Computed values

ωB97M-V//ωB97X-D3(BJ) predicts that gaseous TaOBr2⁻ (singlet, anion of: dibromooxotantalum) has a triplet energy relative to the singlet (without ZPE) of 0.16 eV.

r2SCAN-D4//ωB97X-D3(BJ) gives gaseous La(iPrCp) (name: (isopropylcyclopentadienyl)lanthanum) (remark: a ground state's spin is unsure) a triplet energy relative to the singlet (without ZPE) of -0.03 eV.